Formula & Space group & Theory & Result \\
\hline
Cs2Li2PaSe4 & C2/m & r2SCAN+rVV10 & largest on-site spin moment (sphere-integrated) 0.98 Bohr magnetons \\
Zr$_2$V$_3$Pt & #194 & r2SCAN & largest on-site spin moment (sphere-integrated) 0.77 Bohr magnetons \\
Mg$_2$Co$_3$CrS$_8$ & #166 & r2SCAN & largest on-site spin moment (sphere-integrated) 2.69 Bohr magnetons \\
Rb$_2$CrCl$_5$·H$_2$O & #62 & r2SCAN+U & largest on-site spin moment (sphere-integrated) 2.53 Bohr magnetons; energy of the most stable non-altermagnetic spin configuration with respect to the most stable altermagnetic one -0.4 meV per magnetic atom \\
Mn$_4$AuGaC$_2$ & #187 & r2SCAN & largest on-site spin moment (sphere-integrated) 2.70 Bohr magnetons; average spin splitting within 1 eV below the valence band maximum 0.032 eV; average spin splitting within 1 eV above the conduction band minimum 0.023 eV; highest degree of spin polarisation of an electric current 0.0 %; energy of the most stable non-altermagnetic spin configuration with respect to the most stable altermagnetic one 3.1 meV per magnetic atom \\
TiFeNiGa & #216 & r2SCAN & largest on-site spin moment (sphere-integrated) 1.75 Bohr magnetons \\
V$_2$MoIn & #123 & r2SCAN & largest on-site spin moment (sphere-integrated) 0.94 Bohr magnetons \\
K$_2$SrOsO$_5$ & #71 & r2SCAN & largest on-site spin moment (sphere-integrated) 0.73 Bohr magnetons \\
TlMo2O2Cl7 & P-1 & r2SCAN+U+rVV10 & largest on-site spin moment (sphere-integrated) 0.40 Bohr magnetons \\
AgZr(BO$_3$)$_2$ & #15 & r2SCAN & largest on-site spin moment (sphere-integrated) 0.39 Bohr magnetons \\
CaCoB$_{14}$ & #74 & r2SCAN & largest on-site spin moment (sphere-integrated) 1.92 Bohr magnetons; energy of the most stable non-altermagnetic spin configuration with respect to the most stable altermagnetic one -38 meV per magnetic atom \\
Fr$_2$MoF$_5$ & #123 & r2SCAN+U & largest on-site spin moment (sphere-integrated) 1.72 Bohr magnetons \\
MgCoSb & #129 & r2SCAN & largest on-site spin moment (sphere-integrated) 1.04 Bohr magnetons \\
NbCoGa$_2$ & #123 & r2SCAN & largest on-site spin moment (sphere-integrated) 0.89 Bohr magnetons \\
Hf$_2$FeAu & #123 & r2SCAN & largest on-site spin moment (sphere-integrated) 1.88 Bohr magnetons \\
Mn2RhPt & I4/mmm & r2SCAN & largest on-site spin moment (sphere-integrated) 3.91 Bohr magnetons \\